DFT results

Compound; Space group; Case; Functional; Result
hexagonal MnCsI3; P63/mmc, no. 194; +3% biaxial strain in the (0001) plane, other dimensions held; DFT-PBEsol; calculated band gap 1.8 eV
Sn5MgO6; Pm; -; HSE06@PBE; calculated smallest direct gap 2.498 eV
orthorhombic Zr2SrBaO6; Imm2, no. 44; -1.2% uniaxial strain along [001]; rigid-ion Morse (force field); volume 14 Å³/atom
orthorhombic GaAgSeS; I212121, no. 24; -1% biaxial strain in the (001) plane; PET-MAD-S 1.6 (machine-learned potential); "energy relative to the unstrained cell 0.787 meV/atom; mean in-plane stress, positive in tension -0.552 GPa"